Simulation summary

Ti3Nb2C4 (C2/m) was studied in r2SCAN, with independent particles, where its film's extinction coefficient k at 365 nm equals 2.40 and its film's refractive index n at 365 nm equals 2.92.
Na2O3Te (No. 14) was studied in r2SCAN with the gap of HSE06, with independent particles, where its film's extinction coefficient k at 365 nm equals 0.00 and its film's refractive index n at 365 nm equals 2.02.
Within r2SCAN, with independent particles, UNiGe (Pnma) is found to have a film's extinction coefficient k at 365 nm of 2.46 and a film's refractive index n at 365 nm of 2.76.
Cu2GeSeTe2 (No. 44) was studied in r2SCAN+rVV10, with independent particles, where its film's extinction coefficient k at 365 nm equals 1.54 and its film's refractive index n at 365 nm equals 3.04.
TmTe5 (Cmcm) was studied in r2SCAN, with independent particles, where its film's extinction coefficient k at 365 nm equals 1.65 and its film's refractive index n at 365 nm equals 2.17.
AlCuHg2Te4 (No. 121) was studied in r2SCAN+rVV10 with the gap of HSE06, with independent particles, where its film's extinction coefficient k at 365 nm equals 1.28 and its film's refractive index n at 365 nm equals 2.95.
α-Sc was studied in r2SCAN+rVV10, with independent particles, where its film's extinction coefficient k at 365 nm equals 2.31 and its film's refractive index n at 365 nm equals 1.40.
Within r2SCAN, with independent particles, Se3Zr2 (No. 12) is found to have a film's extinction coefficient k at 365 nm of 0.87 and a film's refractive index n at 365 nm of 2.56.
Mn3NbTi3 (No. 187) was studied in r2SCAN, with independent particles, where its film's extinction coefficient k at 365 nm equals 3.03 and its film's refractive index n at 365 nm equals 2.56.
Ni3Th7 (No. 186) was studied in r2SCAN, with independent particles, where its film's extinction coefficient k at 365 nm equals 3.16 and its film's refractive index n at 365 nm equals 1.83.
Within r2SCAN, with independent particles, S4TaW (No. 187) is found to have a film's extinction coefficient k at 365 nm of 1.55 and a film's refractive index n at 365 nm of 3.34.
Within r2SCAN+U, with independent particles, Bi2FeO6 (No. 150) is found to have a film's extinction coefficient k at 365 nm of 1.05 and a film's refractive index n at 365 nm of 2.27.
Within r2SCAN with the gap of HSE06, with independent particles, Mg2S3Zn (No. 9) is found to have a film's extinction coefficient k at 365 nm of 0.00 and a film's refractive index n at 365 nm of 2.27.
Within r2SCAN+rVV10, with independent particles, MgPRh (No. 14) is found to have a film's extinction coefficient k at 365 nm of 2.35 and a film's refractive index n at 365 nm of 2.65.
Within r2SCAN with the gap of HSE06, with independent particles, Sr3Si6O9N4 (P3) is found to have a film's extinction coefficient k at 365 nm of 0.00 and a film's refractive index n at 365 nm of 1.76.
SeTaTi (No. 129) was studied in r2SCAN, with independent particles, where its film's extinction coefficient k at 365 nm equals 2.21 and its film's refractive index n at 365 nm equals 2.79.